Computed values

1. LaTlInYSe4 (P2/m): PET-MAD-S 1.6 (machine-learned potential) bulk modulus B_0 39 GPa
2. Ga₂Y₆N (Fm-3m): DFT (PBEsol) bulk modulus B_0 67 GPa